Within vdW-DF2, substitutional I on the Se site (site 1 of 2) in Mo2SeTe3 (P1, No. 1) (site fraction 1/4) (remark: doubtful: it includes the strain energy of another functional's geometry) is found to have a substitution energy E_sub of 0.97 eV. Within WC, substitutional Ga on the In site (7-fold site) in Au2In7Sr3 (C2/m, No. 12) (site fraction 1/21) (remark: doubtful: it includes the strain energy of another functional's geometry) is found to have a substitution energy E_sub of -0.07 eV. Substitutional In on the Sn site in S3SeSnZr (Pmn21, No. 31) (site fraction 1/4) was studied in r2SCAN+D3(BJ), where its substitution energy E_sub equals 0.38 eV. Substitutional In on the Pt site (site 3 of 5) in Pt5S4Se5Te (P3m1, No. 156) (site fraction 1/15) was studied in r2SCAN+D3(BJ)-ATM, where its substitution energy E_sub equals 0.09 eV. Within SevenNet-l3i5 (machine-learned potential), Al substituting for Zn in ZnTiSiO5 (Cc) (1 in 4) is found to have a substitution energy E_sub of -2.55 eV. Within r²SCAN, substitutional As on the O site (site 1 of 4) in CuO7P2Zn (C2, No. 5) (site fraction 1/28) is found to have a substitution energy E_sub of 5.54 eV. Substitutional Mo on the Nb site in C4Hf4Nb (I4/m, No. 87) (site fraction 1/4) was studied in MACE-MPA-0 (machine-learned potential), where its substitution energy E_sub equals 0.42 eV. Substitutional Ti on the Zr site in Ba2O6ScZr (Fm-3m, No. 225) (site fraction 1/4) was studied in r2SCAN+rVV10, where its substitution energy E_sub equals 0.55 eV. Within r2SCAN+SOC, substitutional Pb on the In site (6-fold site) in Ag2BiIn5Ni2 (P3m1, No. 156) (site fraction 1/15) is found to have a substitution energy E_sub of 0.49 eV. Within r²SCAN, substitutional Se on the P site (site 2 of 2) in P3S4Sc8 (C2/m, No. 12) (site fraction 1/6) is found to have a substitution energy E_sub of -0.14 eV. Substitutional As on the Se site (4-fold site) in Cr4Se8Ti (P-3m1, No. 164) (site fraction 1/16) was studied in GGA-PBEsol, where its substitution energy E_sub equals 0.89 eV. Substitutional Au on the Zn site in BaLa2O5Zn (I4/mcm, No. 140) (site fraction 1/4) was studied in PBEsol+D3(BJ) (remark: doubtful: it includes the strain energy of another functional's geometry), where its substitution energy E_sub equals 4.58 eV. Within PET-MAD-S 1.6 (machine-learned potential), substitutional Ga on the Al site in Ag7Al (Fm-3m, No. 225) (site fraction 1/4) is found to have a substitution energy E_sub of 0.09 eV. Substitutional W on the Mo site in CMoTi (I41md, No. 109) (site fraction 1/10) was studied in r2SCAN+D3(BJ)-ATM, where its substitution energy E_sub equals 0.10 eV. Substitutional Ag on the Mg site in BMg2Pt6 (Fm-3m, No. 225) (site fraction 1/8) was studied in PET-OMat-S (machine-learned potential), where its substitution energy E_sub equals 2.43 eV. Within r²SCAN, substitutional Ti on the Zr site (site 2 of 2) in HfScZr2 (Pnma, No. 62) (site fraction 1/16) is found to have a substitution energy E_sub of 0.24 eV. Mn substituting for Si in orthorhombic MgSiN2 (Pna21) (1 in 8) was studied in r2SCAN+rVV10 (remark: doubtful: it includes the strain energy of another functional's geometry), where its substitution energy E_sub equals 3.82 eV. Substitutional Y on the Sr site in Bi6CaSr (P4/mmm, No. 123) (site fraction 1/4) was studied in HSE06, where its substitution energy E_sub equals 0.14 eV. Within r2SCAN+SOC, La substituting for Ba in Ba2AuSb (P4/mmm) (1 in 16) (remark: doubtful: it includes the strain energy of another functional's geometry) is found to have a substitution energy E_sub of -0.16 eV. Substitutional S on the Se site in Sc2Se (P63/mmc, No. 194) (site fraction 1/8) was studied in r2SCAN+SOC, where its substitution energy E_sub equals -0.57 eV. Within WC, Cd substituting for Ga (next to 6 Co and 2 Fe) in FeCo5Ga6 (C2/m) (1 in 12) (remark: doubtful: it includes the strain energy of another functional's geometry) is found to have a substitution energy E_sub of 1.50 eV. Hf on a lattice site in hcp ruthenium metal (P63/mmc, No. 194) (site fraction 1/36) was studied in HSE06, where its substitution energy E_sub equals -0.59 eV. Substitutional P on the Sb site in Al5As5GaSb (P3m1, No. 156) (site fraction 1/4) was studied in LDA (remark: doubtful: it includes the strain energy of another functional's geometry), where its substitution energy E_sub equals -1.14 eV. Within r2SCAN+SOC, substitutional La on the Ca site in Ca2Ge3Pd4Si (C222, No. 21) (site fraction 1/6) (remark: doubtful: it includes the strain energy of another functional's geometry) is found to have a substitution energy E_sub of -0.92 eV.